Calculated properties

| Compound | Space group | System | Method | Remark | Result |
|---|---|---|---|---|---|
| alpha-quartz silica | #154 | P_Si–As_Si center, charge +1, spin 1/2, about C1 symmetry, nucleus: O with 1 Si at 1.64 Å and 1 As at 1.72 Å, 1.72 Å from the atom with the most spin | r2SCAN on HSE06 geometries | this charge is never the stable one; in a test radical the isotropic part was over 25% off the all-electron value | ¹⁷O Fermi contact term -68.7 MHz; anisotropic ¹⁷O hyperfine coupling constant b (A∥ = a + 2b) -7.40 MHz |
| baddeleyite-type hafnium oxide | - | C_O–C_O center, charge +1, spin 1/2, on the O site with 3 Hf at a mean 2.08 Å and the O site with 3 Hf at a mean 2.08 Å, about C1 symmetry, nucleus: O with 4 Hf at 2.13 to 2.30 Å, 2.73 Å from the atom with the most spin | DFT-HSE06 | - | ¹⁷O Fermi contact term -6.73 MHz; anisotropic ¹⁷O hyperfine coupling constant b (A∥ = a + 2b) -2.11 MHz; ¹⁷O NQCC -0.81 MHz; asymmetry parameter η 0.45; Voronoi atomic spin population ρ 0.016 electrons; integrated s spin density inside the atomic PAW sphere 0.001 electrons |